HSE06 predicts that palladium in an interstitial position in θ-Al2O3 (C2/m) (at the energy minimum of the migration path) (remark: a rival form or path lies close; not checked against measurements) has a relaxation volume at charge +2, Fermi level at the top of the valence band of 15.0 Å3 and a relaxation volume for q = +2, EF at the CBM of 29.5 Å3.

HSE06 predicts that a fluorine atom occupying an oxygen lattice site next to an yttrium atom occupying a hafnium lattice site in monoclinic HfO2 (P2_1/c) (ground-state configuration in each charge state) (remark: not checked against measurements) has a defect relaxation volume for q = 0 of 6.4 Å3, a formation energy sensitivity to equibiaxial tensile strain in the (001) plane for the defect with charge 0, ∂E_form/∂ε of -112 meV/% and a strain derivative of the defect formation energy under uniaxial tension along [100], charge state 0 of -45 meV/%.

HSE06 predicts that an oxygen atom occupying a carbon lattice site next to a scandium atom occupying a silicon lattice site in 4H-SiC (ground-state configuration in each charge state) (remark: not checked against measurements) has a relaxation volume at charge -1, Fermi level at the top of the valence band of 11.1 Å3, a relaxation volume for q = -1, EF at the CBM of 10.8 Å3, a dE_f/dε_∥ ((001) biaxial strain, tension positive, charge state -1, EF = E_VBM) of -172 meV/%, a strain sensitivity of the defect formation energy under [100] uniaxial tensile stress, signed minimum over orientations (q = -1, Fermi level at VBM) of -90 meV/% and a maximum strain derivative of the defect formation energy over orientations, uniaxial tension along [100], charge state -1, Fermi level at the VBM of -25 meV/%.